{"formula": "BeCaPF", "sg": "P4/nmm", "xc": "DFT-HSE06", "V/N [Å³ per atom]": 14.6}
{"formula": "Au8Al16H", "sg": "Imm2", "case": "no spin", "xc": "DFT-r2SCAN", "V/N [Å³ per atom]": 17.6}
{"formula": "Al4Si2C5", "sg": "P1", "xc": "DFT-r2SCAN", "V/N [Å³ per atom]": 11.0}
{"formula": "SrLaCuGaO5", "sg": "Cm", "xc": "DFT-r2SCAN", "V/N [Å³ per atom]": 13.6}
{"formula": "Zr2Fe2GeSi", "sg": "Pmc21", "xc": "DFT-r2SCAN", "V/N [Å³ per atom]": 15.8}
{"formula": "Al7Ge13Si4Te8", "sg": "P3m1", "xc": "optB86b-vdW", "V/N [Å³ per atom]": 27.7}
{"formula": "Na2SnGeP2", "sg": "Pm", "xc": "r2SCAN+rVV10", "V/N [Å³ per atom]": 23.4}
{"formula": "OsVHf", "sg": "Imma", "xc": "DFT-r2SCAN", "V/N [Å³ per atom]": 16.2}